Relaxed structures from a DFT study of these cases:
- an N vacancy with added 2 H near the interface of Al2O3 on GaN(0001)
- an N vacancy near the interface of Al2O3 on GaN(0001)

They can include metastable forms and reference structures, such as a clean host or a free molecule. Learned potentials proposed many of the starting structures, and made any amorphous part.

A periodic cell (Al52Ga75H6N74O79, net moment 1 μB), relaxed in r2SCAN:
286
Lattice="11.4785 0 0 -0.4415 11.47 0 -0.3313 -0.3754 23.6772" pbc="T T T"
N 7.872 5.49 0.024
N 0.802 10.078 0.025
N 8.751 2.446 0.093
N 2.539 3.993 0.062
N 10.96 4.779 0.106
N 4.763 6.261 0.14
N 6.974 8.547 0.142
N 6.556 0.159 0.219
N 0.34 1.674 0.16
N 1.694 7.057 0.228
N 3.92 9.357 0.177
N 10.054 7.826 0.285
N 9.164 10.878 0.281
Ga 5.175 1.469 0.649
Ga 2.165 2.171 0.661
Ga 10.486 3 0.749
Ga 7.372 3.728 0.657
Ga 4.336 4.461 0.711
Ga 2.556 10.613 0.73
Ga 8.313 0.726 0.845
Ga 1.233 5.237 0.772
Ga 9.586 5.996 0.794
Ga 6.568 6.743 0.757
Ga 3.492 7.563 0.796
Ga 0.352 8.348 0.824
Ga 5.681 9.818 0.821
Ga 10.976 11.327 0.787
Ga 8.694 9.074 0.883
N 5.205 1.427 2.635
N 2.124 2.163 2.618
N 10.521 2.965 2.699
N 7.425 3.72 2.653
N 4.352 4.483 2.659
N 1.248 5.249 2.707
N 9.627 6.008 2.742
N 6.549 6.781 2.715
N 3.449 7.551 2.731
N 2.554 10.601 2.692
N 10.967 11.362 2.728
N 8.304 0.687 2.773
N 0.366 8.32 2.757
N 8.736 9.084 2.805
N 5.66 9.844 2.758
Ga 3.452 0.916 3.31
Ga 0.367 1.689 3.333
Ga 5.669 3.198 3.295
Ga 2.589 3.943 3.259
Ga 7.854 5.49 3.349
Ga 4.778 6.267 3.324
Ga 6.524 0.175 3.359
Ga 8.752 2.481 3.364
Ga 10.965 4.743 3.367
Ga 1.686 7.026 3.371
Ga 10.072 7.794 3.385
Ga 6.97 8.558 3.4
Ga 3.879 9.339 3.365
Ga 0.809 10.101 3.394
Ga 9.195 10.877 3.393
N 2.633 3.902 5.166
N 6.538 0.166 5.31
N 3.457 0.894 5.267
N 0.357 1.689 5.293
N 8.776 2.468 5.327
N 5.696 3.192 5.25
N 10.971 4.754 5.32
N 7.857 5.51 5.301
N 4.771 6.29 5.275
N 1.668 7.02 5.315
N 10.072 7.802 5.338
N 6.979 8.579 5.343
N 3.874 9.329 5.323
N 0.794 10.097 5.341
N 9.201 10.875 5.342
Ga 4.374 4.477 5.834
Ga 5.204 1.435 5.928
Ga 2.136 2.163 5.897
Ga 7.431 3.728 5.944
Ga 1.314 5.185 5.948
Ga 6.532 6.787 5.942
Ga 3.422 7.536 5.943
Ga 5.641 9.856 5.949
Ga -0.073 -0.081 5.988
Ga 8.308 0.679 5.951
Ga 10.545 2.982 5.975
Ga 9.624 6.015 5.953
Ga 0.359 8.303 5.976
Ga 8.756 9.088 5.97
Ga 2.558 10.611 5.969
N 4.351 4.506 7.779
N 8.303 0.68 7.907
N 5.181 1.448 7.88
N 2.114 2.222 7.868
N 7.413 3.734 7.899
N 9.511 6.056 7.904
N 6.492 6.827 7.89
N 3.367 7.546 7.91
N 0.328 8.361 7.935
N 8.758 9.107 7.923
N 5.621 9.876 7.899
N 2.537 10.644 7.924
N -0.073 -0.048 7.951
N 10.549 3.021 7.956
Ga 2.379 4.223 7.952
Ga 6.513 0.203 8.538
Ga 8.742 2.459 8.538
Ga 5.612 3.237 8.483
H 0.488 5.887 8.537
Ga 4.726 6.267 8.482
Ga 6.97 8.618 8.507
Ga 3.852 9.362 8.536
Ga 3.418 0.973 8.568
Ga 0.393 1.724 8.627
Ga 7.772 5.536 8.552
Ga 10.051 7.801 8.582
Ga 0.786 10.126 8.608
Ga 9.202 10.894 8.573
Ga 10.726 4.802 8.69
Ga 1.629 7.138 8.673
H 2.744 3.834 9.863
N 5.644 3.257 10.419
N 4.782 6.307 10.418
N 6.993 8.667 10.442
N 6.493 0.244 10.486
N 3.403 0.918 10.538
N 8.752 2.441 10.478
N 7.807 5.531 10.524
N 10.071 7.747 10.545
N 3.857 9.361 10.48
N 9.223 10.885 10.522
N 0.369 1.639 10.646
N 10.846 4.725 10.631
N 1.702 7.032 10.63
N 0.804 10.018 10.58
N 2.668 3.926 10.882
Ga 1.217 5.202 11.027
Ga 7.407 3.707 11.05
Ga 6.514 6.879 11.069
Ga 3.504 7.579 11.109
Ga 8.775 9.111 11.09
Ga 5.637 9.922 11.053
Ga 8.28 0.66 11.173
Ga 5.16 1.519 11.151
Ga 10.476 2.899 11.18
Ga 4.473 4.57 11.166
Ga 2.547 10.602 11.204
Ga 2.132 2.122 11.343
Ga 9.514 6.028 11.31
Ga 0.327 8.246 11.285
Ga -0.51 11.268 11.297
H 8.307 0.6 12.707
O 6.59 7.403 12.835
O 4.831 1.924 12.923
O 7.325 3.357 12.876
O 1.07 5.012 12.866
O 3.894 7.502 12.906
O 9.083 8.968 12.923
O 5.342 9.999 12.871
O 4.851 4.8 12.989
O 10.381 2.978 13.112
O -0.247 10.719 13.099
O 2.561 10.861 13.095
O 1.786 2.385 13.158
O 9.016 6.135 13.155
O 0.219 7.856 13.189
Al 8.144 7.687 13.673
Al 5.61 3.285 13.763
Al 0.474 3.588 13.833
Al 5.305 8.389 13.813
Al 8.714 2.895 13.904
Al 4.178 10.899 13.926
Al 4.038 6.075 13.951
Al 0.827 6.371 13.955
Al 10.573 9.213 14.081
Al 1.129 11.169 14.313
Al 2.782 2.413 14.641
O 8.635 1.322 14.761
O -0.312 5.232 14.841
O 2.424 6.193 14.772
Al 9.323 5.736 14.933
O 6.969 8.626 14.864
O 5.512 0.479 15.02
O 4.1 3.579 15.015
O 4.252 9.428 14.969
O 5.085 6.877 15.084
O 9.643 7.625 15.114
O 0.394 0.8 15.189
O 6.647 2.973 15.241
O 8.969 4.011 15.201
O 0.712 9.653 15.238
O 9.438 10.242 15.226
O 3.009 0.748 15.269
Al 10.125 0.499 15.38
O 1.31 3.182 15.434
Al 7.008 1.166 15.605
O 7.522 5.938 15.669
Al 7.958 9.641 15.96
Al 6.506 7.323 16.142
Al 7.456 4.218 16.308
Al 4.483 0.832 16.515
Al 2.409 6.482 16.524
Al -0.174 5.031 16.64
O 7.243 11.093 16.569
Al 0.583 1.955 16.671
Al 4.348 3.956 16.743
Al 4.064 9.149 16.657
O 2.57 8.214 16.84
O 10.295 1.405 16.873
O 0.745 6.444 16.933
Al 0.982 9.137 16.895
O 9.723 5.821 16.972
Al 9.626 7.608 17.028
O 7.972 8.269 17.094
O 6.131 1.436 17.219
O 3.798 2.365 17.293
O 5.921 4.52 17.382
O 3.24 5.215 17.422
O 5.327 8.06 17.357
O 10.779 8.897 17.438
O -0.082 3.524 17.537
O 3.97 10.741 17.46
O 8.494 3.817 17.789
Al 9.56 2.464 18.048
Al 7.139 0.373 18.093
O 1.485 1.39 18.135
O 1.562 9.864 18.48
Al 9.059 5.361 18.703
O 8.48 1.195 18.779
Al 3.303 2.323 18.99
O 9.704 7.23 19.008
Al 5.073 7.677 19.07
Al 10.265 9.291 19.124
Al 1.524 -0.023 19.22
Al 5.895 4.64 19.214
O 2.124 3.678 19.34
O 8.675 10.119 19.337
O 5.9 10.789 19.253
O -0.635 11.008 19.318
Al 0.3 3.457 19.404
Al 2.926 5.318 19.372
O 4.648 6.011 19.431
O 3.744 8.807 19.421
Al 4.087 10.646 19.356
O 10.555 2.184 19.531
O 10.701 4.957 19.466
O 1.679 6.642 19.463
O 3.394 0.599 19.595
Al 9.854 0.488 19.678
O 4.807 3.27 19.668
O 7.537 5.218 19.706
Al 1.945 8.445 19.651
Al -0.187 6.664 19.816
O 6.508 8.088 19.931
Al 7.111 9.684 19.861
O 0.122 8.501 20.078
O 1.582 -0.284 21.136
O 6.74 2.075 21.319
O 0.539 3.617 21.31
O 3.047 5.129 21.293
O 3.984 10.616 21.314
O 9.322 0.614 21.411
O 3.403 2.279 21.53
Al 5.25 2.928 21.548
O 5.813 4.763 21.513
O 2.046 8.649 21.469
O 8.964 3.851 21.569
Al 7.61 5.128 21.648
O 10.795 6.319 21.558
O 7.242 9.754 21.63
Al 3.171 0.448 21.666
O 8.029 6.917 21.721
O 4.838 7.642 21.729
O 10.025 9.257 21.728
Al 0.479 9.585 21.76
Al 8.353 2.122 21.881
Al 2.239 3.637 21.857
Al 10.608 4.518 21.904
Al 6.64 8.064 21.884
Al 4.486 5.894 21.957
Al 3.673 9 22.003
Al 9.635 7.521 22.139
Al 8.765 10.468 22.143
H -0.028 1.27 22.816
H 6.268 -0.252 22.876
H 1.356 6.717 22.886
N 3.108 0.494 23.629
N 5.278 2.85 23.619

A periodic cell (Al52Ga75H6N74O79, net moment 1 μB), relaxed in r2SCAN:
286
Lattice="11.4785 0 0 -0.4415 11.47 0 -0.3313 -0.3754 23.6772" pbc="T T T"
N 7.866 5.493 0.033
N 0.797 10.077 0.024
N 8.739 2.452 0.104
N 2.527 4 0.065
N 10.954 4.779 0.117
N 6.965 8.546 0.146
N 6.537 0.161 0.217
N 0.334 1.679 0.174
N 4.755 6.261 0.159
N 1.687 7.054 0.241
N 3.908 9.356 0.179
N 10.046 7.823 0.286
N 9.155 10.878 0.267
Ga 5.162 1.477 0.658
Ga 2.161 2.184 0.673
Ga 7.353 3.735 0.664
Ga 4.317 4.462 0.733
Ga 2.548 10.617 0.731
Ga 8.298 0.719 0.83
Ga 10.475 3.002 0.76
Ga 1.226 5.234 0.788
Ga 9.579 5.995 0.803
Ga 6.56 6.742 0.77
Ga 3.485 7.564 0.808
Ga 0.344 8.347 0.824
Ga 5.67 9.818 0.82
Ga 10.966 11.324 0.777
Ga 8.686 9.075 0.879
N 5.188 1.432 2.648
N 2.116 2.181 2.638
N 10.501 2.96 2.715
N 7.392 3.727 2.66
N 4.316 4.482 2.692
N 1.231 5.248 2.731
N 6.536 6.773 2.732
N 3.439 7.547 2.745
N 2.542 10.605 2.693
N 10.95 11.351 2.715
N 8.281 0.67 2.755
N 9.622 5.998 2.758
N 0.354 8.314 2.758
N 8.723 9.074 2.803
N 5.645 9.838 2.756
Ga 3.436 0.919 3.32
Ga 0.36 1.671 3.317
Ga 8.708 2.466 3.334
Ga 5.64 3.205 3.321
Ga 2.558 3.954 3.317
Ga 6.502 0.169 3.355
Ga 10.956 4.735 3.392
Ga 7.848 5.487 3.367
Ga 4.765 6.261 3.356
Ga 1.674 7.029 3.381
Ga 10.06 7.789 3.392
Ga 6.954 8.555 3.404
Ga 3.866 9.339 3.367
Ga 0.796 10.097 3.386
Ga 9.176 10.871 3.384
N 6.5 0.157 5.303
N 3.428 0.908 5.278
N 0.354 1.649 5.264
N 8.7 2.438 5.278
N 5.645 3.21 5.284
N 2.57 3.934 5.262
N 7.868 5.502 5.326
N 4.758 6.276 5.313
N 1.658 7.025 5.328
N 10.061 7.786 5.344
N 6.957 8.569 5.346
N 3.856 9.33 5.319
N 0.783 10.088 5.325
N 9.173 10.864 5.333
N 10.973 4.71 5.374
Ga 8.264 0.653 5.948
Ga 5.18 1.433 5.935
Ga 2.102 2.167 5.929
Ga 10.482 2.89 5.865
Ga 7.402 3.723 5.946
Ga 4.316 4.481 5.913
Ga 1.298 5.224 5.997
Ga 9.641 5.996 5.99
Ga 6.533 6.776 5.959
Ga 3.417 7.545 5.963
Ga 0.343 8.311 5.987
Ga 8.736 9.074 5.966
Ga 5.618 9.848 5.957
Ga 2.539 10.61 5.963
Ga 10.943 11.357 5.975
N 10.358 2.635 7.783
N -0.101 -0.127 7.928
N 8.219 0.612 7.904
N 5.161 1.45 7.885
N 2.082 2.148 7.887
N 7.384 3.739 7.902
N 4.27 4.506 7.862
N 9.646 6.025 7.946
N 6.536 6.792 7.906
N 3.367 7.551 7.916
N 0.321 8.377 7.929
N 8.723 9.097 7.915
N 5.59 9.854 7.904
N 2.524 10.624 7.913
H 10.595 3.567 8.091
Ga 8.617 2.381 8.54
Ga 5.599 3.234 8.508
Ga 2.491 3.953 8.478
Ga 4.737 6.298 8.491
Ga 6.947 8.608 8.52
Ga 3.826 9.341 8.545
Ga 6.457 0.171 8.563
Ga 3.42 0.918 8.566
Ga 0.336 1.619 8.6
H 0.593 3.97 8.628
Ga 7.866 5.516 8.579
Ga 1.585 7.036 8.607
Ga 10.044 7.858 8.587
Ga 0.781 10.103 8.61
Ga 9.164 10.88 8.57
Ga -0.236 5.347 8.84
N 5.611 3.275 10.438
N 4.768 6.355 10.412
N 6.458 0.285 10.519
N 3.377 0.956 10.523
N 8.726 2.485 10.466
N 2.574 4.029 10.454
N 7.807 5.562 10.539
N 10.055 7.802 10.55
N 6.971 8.696 10.452
N 3.847 9.412 10.482
N 9.194 10.919 10.521
N 0.31 1.673 10.585
N 0.782 10.062 10.575
N 10.864 4.856 10.725
N 1.716 7.107 10.652
Ga 2.087 2.249 11.143
Ga 10.465 2.995 11.118
Ga 7.377 3.747 11.051
Ga 4.359 4.594 11.054
Ga 1.261 5.286 11.091
Ga 6.495 6.897 11.075
Ga 3.496 7.636 11.117
Ga 8.752 9.146 11.103
Ga 5.617 9.953 11.078
Ga 8.262 0.701 11.18
Ga 5.104 1.555 11.189
Ga 2.521 10.638 11.199
Ga -0.091 -0.165 11.294
Ga 9.503 6.087 11.344
Ga 0.328 8.285 11.284
H 8.298 0.645 12.713
O 6.572 7.426 12.838
O 7.308 3.374 12.872
O 4.775 4.823 12.898
O 1.205 5.034 12.907
O 3.888 7.54 12.914
O 9.058 8.991 12.933
O 5.315 10.028 12.893
O 4.688 2.024 12.974
O 1.828 2.442 12.985
O 10.407 3.019 13.075
O -0.262 10.721 13.088
O 2.544 10.839 13.078
O 8.99 6.169 13.175
O 0.198 7.859 13.188
Al 5.606 3.365 13.749
Al 8.118 7.71 13.681
Al 0.545 3.578 13.783
Al 5.288 8.413 13.82
Al 8.74 2.929 13.88
Al 4.029 6.091 13.932
Al 0.852 6.4 13.97
Al 4.134 10.916 13.966
Al 10.558 9.213 14.084
Al 1.127 11.143 14.292
Al 2.938 2.392 14.402
O 8.666 1.358 14.749
O -0.289 5.261 14.837
O 2.441 6.25 14.792
Al 9.336 5.768 14.936
O 6.96 8.65 14.869
O 5.556 0.497 14.992
O 4.131 3.653 14.983
O 4.242 9.444 14.992
O 5.09 6.878 15.074
O 9.639 7.661 15.123
O 3.092 0.741 15.17
O 0.438 0.792 15.171
O 6.65 3.002 15.224
O 8.966 4.047 15.178
O 0.713 9.634 15.232
O 9.446 10.275 15.225
O 1.427 3.128 15.31
Al 10.162 0.531 15.364
Al 7.037 1.199 15.584
O 7.527 5.969 15.683
Al 7.967 9.665 15.951
Al 6.498 7.344 16.141
Al 7.455 4.242 16.29
Al 4.516 0.865 16.488
Al 2.426 6.526 16.531
Al 0.67 2.011 16.607
Al -0.149 5.114 16.639
O 7.258 11.119 16.558
Al 4.331 3.986 16.717
Al 4.074 9.184 16.681
O 10.352 1.496 16.82
O 0.739 6.567 16.894
O 2.596 8.244 16.872
Al 0.97 9.101 16.89
O 9.731 5.851 16.965
Al 9.613 7.638 17.036
O 7.965 8.305 17.101
O 6.156 1.466 17.202
O 3.818 2.384 17.265
O 5.913 4.536 17.368
O 3.217 5.231 17.424
O 5.328 8.076 17.362
O 10.759 8.932 17.443
O 0.063 3.599 17.485
O 3.987 10.785 17.463
O 8.509 3.836 17.766
Al 9.549 2.466 18.016
Al 7.142 0.384 18.075
O 1.526 1.41 18.11
O 1.555 9.87 18.472
O 8.498 1.196 18.75
Al 9.059 5.375 18.695
Al 3.295 2.325 18.952
O 9.694 7.24 19.01
Al 5.072 7.687 19.072
Al 10.272 9.324 19.127
Al 1.536 -0.008 19.2
Al 5.89 4.642 19.195
O 5.911 10.809 19.251
O -0.627 11.042 19.308
Al 0.319 3.487 19.364
O 2.144 3.684 19.359
O 10.712 4.975 19.43
Al 2.929 5.33 19.377
O 4.649 6.02 19.424
O 3.751 8.829 19.424
O 8.684 10.141 19.366
Al 4.096 10.67 19.363
O 10.567 2.219 19.479
O 1.676 6.653 19.454
O 3.396 0.614 19.602
Al 1.947 8.459 19.642
Al 9.866 0.521 19.677
O 4.808 3.273 19.664
O 7.534 5.214 19.701
Al -0.194 6.679 19.814
O 6.506 8.1 19.934
Al 7.114 9.695 19.861
O 0.119 8.514 20.076
O 1.582 -0.278 21.133
O 6.734 2.085 21.33
O 0.534 3.629 21.299
O 3.043 5.145 21.301
O 3.984 10.628 21.322
O 9.329 0.639 21.408
Al 5.239 2.937 21.543
O 5.807 4.771 21.525
O 2.045 8.653 21.464
O 3.407 2.289 21.551
O 8.963 3.858 21.572
Al 7.603 5.132 21.644
O 10.786 6.318 21.552
O 7.236 9.763 21.632
Al 3.167 0.461 21.669
O 8.022 6.92 21.721
O 4.834 7.644 21.733
O 10.024 9.26 21.729
Al 0.481 9.59 21.757
Al 8.346 2.135 21.893
Al 2.234 3.645 21.85
Al 10.608 4.518 21.913
Al 6.635 8.071 21.884
Al 4.482 5.898 21.975
Al 3.669 9.006 22.003
Al 9.629 7.524 22.138
Al 8.764 10.478 22.127
H -0.028 1.286 22.829
H 6.237 -0.249 22.873
H 1.354 6.706 22.898
N 3.096 0.501 23.638
N 5.264 2.858 23.635

A periodic cell (Al52Ga75H6N74O79, charge +2, net moment 1 μB), relaxed in r2SCAN:
286
Lattice="11.4785 0 0 -0.4415 11.47 0 -0.3313 -0.3754 23.6772" pbc="T T T"
N 7.867 5.495 0.036
N 0.8 10.086 0.039
N 8.747 2.455 0.107
N 2.534 4.002 0.076
N 10.958 4.784 0.129
N 6.55 0.168 0.229
N 0.34 1.683 0.181
N 4.759 6.264 0.159
N 6.97 8.553 0.151
N 3.913 9.363 0.183
N 1.69 7.059 0.251
N 10.048 7.831 0.296
N 9.161 10.888 0.288
Ga 5.17 1.477 0.654
Ga 2.165 2.182 0.673
Ga 7.366 3.734 0.661
Ga 4.331 4.465 0.723
Ga 2.553 10.621 0.733
Ga 8.308 0.732 0.847
Ga 10.481 3.003 0.755
Ga 1.232 5.239 0.786
Ga 9.579 6.003 0.795
Ga 6.565 6.75 0.759
Ga 3.492 7.572 0.798
Ga 0.346 8.357 0.822
Ga 5.676 9.826 0.817
Ga 10.972 11.334 0.791
Ga 8.689 9.085 0.881
N 2.123 2.178 2.649
N 5.199 1.433 2.654
N 10.518 2.966 2.718
N 7.421 3.724 2.669
N 4.343 4.486 2.689
N 1.247 5.253 2.747
N 6.548 6.785 2.725
N 3.451 7.56 2.743
N 2.551 10.611 2.706
N 10.964 11.372 2.74
N 8.301 0.692 2.781
N 9.625 6.012 2.754
N 0.362 8.329 2.766
N 8.735 9.09 2.808
N 5.658 9.852 2.761
Ga 3.45 0.922 3.319
Ga 0.366 1.692 3.343
Ga 5.669 3.202 3.303
Ga 2.591 3.944 3.277
Ga 7.851 5.494 3.348
Ga 4.78 6.274 3.326
Ga 1.688 7.053 3.349
Ga 6.521 0.18 3.355
Ga 8.745 2.481 3.365
Ga 10.947 4.741 3.354
Ga 10.065 7.802 3.377
Ga 6.968 8.567 3.391
Ga 3.881 9.352 3.359
Ga 0.805 10.111 3.391
Ga 9.19 10.882 3.389
N 2.616 3.926 5.24
N 6.534 0.175 5.315
N 3.443 0.914 5.293
N 0.362 1.692 5.319
N 8.776 2.47 5.337
N 5.686 3.202 5.272
N 7.868 5.51 5.311
N 4.774 6.295 5.29
N 1.674 7.034 5.329
N 10.069 7.801 5.337
N 6.978 8.585 5.34
N 3.872 9.34 5.325
N 0.79 10.097 5.347
N 9.198 10.879 5.347
N 10.973 4.745 5.351
Ga 1.301 5.212 5.736
Ga 5.203 1.437 5.929
Ga 2.126 2.17 5.929
Ga 7.436 3.731 5.942
Ga 4.381 4.493 5.851
Ga 6.548 6.796 5.929
Ga 3.44 7.552 5.936
Ga 5.644 9.862 5.939
Ga -0.081 -0.086 5.985
Ga 8.303 0.68 5.95
Ga 10.536 2.962 5.992
Ga 9.624 6.025 5.957
Ga 0.343 8.314 5.967
Ga 8.752 9.091 5.962
Ga 2.553 10.614 5.96
H 1.629 5.013 7.487
N 4.396 4.523 7.801
N 8.3 0.681 7.911
N 5.171 1.446 7.891
N 2.108 2.212 7.928
N 7.437 3.737 7.904
N 9.576 6.043 7.916
N 6.533 6.828 7.88
N 3.366 7.534 7.903
N 0.313 8.334 7.93
N 8.758 9.101 7.918
N 5.62 9.875 7.893
N 2.524 10.625 7.924
N -0.077 -0.065 7.957
N 10.565 3.005 7.98
Ga 2.68 3.978 8.35
Ga 6.515 0.196 8.539
Ga 5.668 3.217 8.488
Ga 4.773 6.314 8.469
Ga 6.973 8.625 8.506
Ga 3.859 9.353 8.518
Ga 3.428 0.922 8.569
Ga 8.752 2.453 8.552
Ga 7.808 5.536 8.56
Ga 10.037 7.803 8.596
Ga 0.773 10.109 8.609
Ga 9.186 10.884 8.57
Ga 0.365 1.686 8.651
Ga 10.79 4.801 8.699
Ga 1.62 7.168 8.669
N 2.631 4.228 10.302
N 5.615 3.247 10.419
N 4.794 6.346 10.392
N 6.972 8.674 10.438
N 6.475 0.248 10.483
N 3.399 0.881 10.544
N 8.739 2.44 10.489
H 2.472 3.243 10.48
N 7.791 5.534 10.525
N 3.863 9.344 10.456
N 9.176 10.865 10.517
N 10.817 4.728 10.643
N 1.684 7.064 10.61
N 10.048 7.745 10.551
N 0.778 10.007 10.579
N 0.313 1.583 10.679
Ga 1.151 5.265 11.006
Ga 7.39 3.713 11.055
Ga 4.444 4.606 11.055
Ga 6.51 6.894 11.079
Ga 3.501 7.577 11.1
Ga 8.738 9.095 11.105
Ga 5.627 9.93 11.069
Ga 8.256 0.659 11.186
Ga 5.16 1.51 11.171
Ga 10.45 2.9 11.216
Ga 2.547 10.503 11.195
Ga 9.484 6.036 11.331
Ga 0.294 8.243 11.299
Ga -0.596 11.182 11.32
Ga 2.002 1.636 11.528
H 8.289 0.585 12.717
O 1.128 5.019 12.83
O 6.553 7.426 12.835
O 4.812 1.874 12.943
O 7.3 3.359 12.868
O 4.747 4.76 12.905
O 3.866 7.519 12.892
O 9.055 8.961 12.928
O 5.268 10.045 12.867
O 2.496 10.907 13.046
O 1.85 2.464 13.105
O 10.387 2.993 13.124
O -0.276 10.693 13.111
O 8.992 6.143 13.161
O 0.207 7.837 13.175
Al 8.104 7.691 13.691
Al 5.591 3.276 13.754
Al 0.472 3.638 13.846
Al 5.259 8.438 13.822
Al 8.69 2.912 13.924
Al 4.039 6.076 13.916
Al 0.857 6.379 13.951
Al 4.122 10.996 13.952
Al 10.535 9.179 14.118
Al 1.103 11.107 14.348
Al 2.822 2.399 14.631
O 8.652 1.33 14.754
O -0.279 5.223 14.822
O 2.443 6.181 14.756
Al 9.327 5.759 14.943
O 6.939 8.659 14.862
O 5.552 0.494 15.042
O 4.13 3.58 14.999
O 4.202 9.479 14.961
O 5.069 6.892 15.06
O 9.635 7.646 15.107
O 3.073 0.704 15.193
O 0.422 0.778 15.204
O 6.673 2.985 15.219
O 8.971 4.041 15.195
O 0.69 9.589 15.236
O 9.426 10.257 15.232
Al 10.139 0.511 15.39
O 1.347 3.151 15.385
Al 7.039 1.185 15.623
O 7.515 5.967 15.652
Al 7.941 9.664 15.966
Al 6.487 7.342 16.138
Al 7.453 4.244 16.299
Al 4.53 0.844 16.535
Al 2.441 6.509 16.501
Al -0.149 5.105 16.649
O 7.259 11.123 16.591
Al 0.603 1.993 16.675
Al 4.343 3.969 16.737
Al 4.066 9.188 16.658
O 10.309 1.483 16.844
O 0.743 6.572 16.83
O 2.605 8.225 16.838
O 9.732 5.846 16.947
Al 0.962 9.041 16.897
Al 9.598 7.628 17.05
O 7.948 8.284 17.087
O 6.155 1.473 17.235
O 3.793 2.367 17.262
O 5.318 8.079 17.349
O 5.917 4.537 17.366
O 3.213 5.213 17.405
O 10.745 8.919 17.442
O 0.015 3.593 17.516
O 3.987 10.767 17.478
O 8.499 3.844 17.775
Al 7.141 0.392 18.115
O 1.512 1.4 18.124
Al 9.536 2.476 18.051
O 1.545 9.842 18.465
Al 9.052 5.377 18.708
O 8.49 1.209 18.788
Al 3.283 2.32 18.965
O 9.681 7.223 19.001
Al 5.067 7.69 19.066
Al 10.272 9.333 19.125
Al 1.538 -0.027 19.203
Al 5.885 4.646 19.206
O 5.906 10.805 19.271
O -0.628 11.041 19.308
Al 0.308 3.49 19.396
O 2.132 3.684 19.356
O 10.701 4.976 19.448
Al 2.92 5.329 19.378
O 4.638 6.02 19.412
O 1.658 6.647 19.436
O 3.741 8.82 19.436
O 8.681 10.139 19.359
Al 4.096 10.657 19.38
O 10.566 2.215 19.502
O 3.391 0.604 19.599
Al 9.867 0.518 19.692
O 4.799 3.271 19.653
O 7.528 5.216 19.707
Al 1.938 8.449 19.654
Al -0.208 6.679 19.827
O 6.499 8.099 19.934
Al 7.115 9.692 19.871
O 0.105 8.509 20.081
O 1.582 -0.287 21.136
O 6.735 2.084 21.331
O 0.534 3.635 21.314
O 3.038 5.148 21.3
O 3.979 10.625 21.329
O 9.333 0.635 21.422
O 3.405 2.288 21.549
Al 5.24 2.933 21.539
O 5.801 4.768 21.519
O 2.035 8.642 21.475
O 8.962 3.86 21.58
Al 7.601 5.132 21.643
O 10.782 6.323 21.565
O 7.244 9.76 21.641
Al 3.164 0.458 21.671
O 8.021 6.921 21.727
O 4.833 7.644 21.741
O 10.027 9.266 21.747
Al 0.475 9.59 21.767
Al 8.348 2.134 21.892
Al 2.236 3.647 21.857
Al 10.604 4.524 21.921
Al 6.633 8.071 21.885
Al 4.48 5.899 21.972
Al 3.665 9.002 22.002
Al 9.625 7.53 22.145
Al 8.766 10.481 22.145
H -0.024 1.282 22.836
H 6.26 -0.24 22.885
H 1.352 6.711 22.907
N 3.101 0.504 23.645
N 5.273 2.857 23.64
